First-principles data

We ran HSE06 on FeGe2 (P42/mnm) (remark: doubtful: it includes the strain energy of another functional's geometry) and found that its E − E(I4/mcm) is 221.7 meV/atom.
When silicon disulfide (No. 205) is calculated with r²SCAN+D3(BJ), the E − E(I4/mcm) is 506.8 meV/atom.
When CoSi2 (P6/mmm) is calculated with HSE06 (remark: doubtful: it includes the strain energy of another functional's geometry), the E − E(I4/mcm) is 808.2 meV/atom.
We ran PBEsol on InAlTe2 (I4/mcm) (started as C2/c) and found that its E − E(I4/mcm) is 0 meV/atom.